{"compound": "La₃Ti₂AlO₉", "space_group": "No. 123", "method": "LDA", "DOS within ~0.4 eV of EF [states/eV per atom]": 0.261}
{"compound": "InLiSe", "space_group": "C2/m", "system": "at 4 GPa", "method": "SCAN", "DOS within ~0.4 eV of EF [states/eV per atom]": 0.136}